Simulation summary

crystal & space group & case & method & remark & result & observed \\
\hline
Cd1 Ga2 Se4 & P-42m & - & PBEsol & doubtful & ε$_∞$ (isotropic average) 7.846; polarization-averaged long-wavelength refractive index 2.801 & Cd1 Ga2 Se4 (I-4): electronic permittivity 6.2 (along c) \\
CsKAuBi & Ama2 & - & r2SCAN & doubtful & ε$_∞$ (isotropic average) 7.456; polarization-averaged long-wavelength refractive index 2.731 & - \\
Cd2 Pb2 S1 Se3 & P3m1 & - & PBEsol & - & ε$_∞$ (isotropic average) 8.124; polarization-averaged long-wavelength refractive index 2.850 & - \\
LiIrS2 & P-3m1 & - & PBEsol & doubtful & ε$_∞$ (isotropic average) 12.20; polarization-averaged long-wavelength refractive index 3.492 & - \\
Ca1 S2 Se2 Zn3 & R3m & - & PBEsol & doubtful & ε$_∞$ (isotropic average) 6.119; polarization-averaged long-wavelength refractive index 2.474 & - \\
rock-salt PbTe & - & +2.4% uniaxial strain parallel to [111] & PBEsol & doubtful & ε$_∞$ (isotropic average) 29.98; polarization-averaged long-wavelength refractive index 5.476 & unstrained PbTe (Fm-3m): refractive index 5.63 (high-frequency optical limit); unstrained PbTe (NaCl type, Fm-3m): electronic permittivity 32.8 (300 K) \\
RbCaAt3 & P63/mmc & on the lattice of CsCaAt3 & PBEsol & - & ε$_∞$ (isotropic average) 3.990; polarization-averaged long-wavelength refractive index 1.998; extraordinary minus ordinary refractive index -0.015 & - \\
La2 O4 Se1 Te1 Y2 & Amm2 & +2% equibiaxial strain in (001), other strain components zero & GAM & - & ε$_∞$ (isotropic average) 7.028; polarization-averaged long-wavelength refractive index 2.651 & - \\
Na2 S2 Sc1 Se2 Y1 & P2/m & - & r2SCAN+D3(BJ) & - & ε$_∞$ (isotropic average) 5.448; polarization-averaged long-wavelength refractive index 2.334 & - \\
RbAsCl4 & C2 & - & PBEsol & - & ε$_∞$ (isotropic average) 3.021; polarization-averaged long-wavelength refractive index 1.738 & - \\
Hg1 Mg1 Se4 Zn2 & I-42m & - & r2SCAN+D4 & - & ε$_∞$ (isotropic average) 6.522; polarization-averaged long-wavelength refractive index 2.554 & - \\
Ga1 Mg2 N4 P1 & Pmn2$_1$ & +0.8% isotropic strain within the (001) plane & AK13 & - & ε$_∞$ (isotropic average) 4.105; polarization-averaged long-wavelength refractive index 2.026 & - \\
Al1 As4 B1 Ga1 In1 & I-4 & constrained to the InGaAlBP$_4$ lattice & PBEsol & doubtful & ε$_∞$ (isotropic average) 12.07; polarization-averaged long-wavelength refractive index 3.474 & - \\
NaRhTe2 & R-3m & - & PBEsol & doubtful & ε$_∞$ (isotropic average) 20.70; polarization-averaged long-wavelength refractive index 4.550 & - \\
Cd1 Cs1 Mg1 P2 Rb1 & Pmm2 & - & PBEsol & doubtful & ε$_∞$ (isotropic average) 7.626; polarization-averaged long-wavelength refractive index 2.762 & - \\
Ag2BiGaTe4 & I-4 & - & PBEsol & doubtful & ε$_∞$ (isotropic average) 13.08; polarization-averaged long-wavelength refractive index 3.616 & - \\